1. Co3 Ir1 Ta1 Ti1 (space group R3m): LDA net spin moment 0.00 μ_B/atom
2. chromium nitride (space group I4/mmm): WC net spin moment 0.00 μ_B/atom
3. Fe1 Nb1 O6 Pb2 (space group Fm$\bar{3}$m), under uniaxial strain of +2.4% in the [110] direction: MVS (remark: not the ground state) net spin moment 0.50 μ_B/atom
4. S7 Te1 V2 W2 (space group P3m1): LDA net spin moment 0.04 μ_B/atom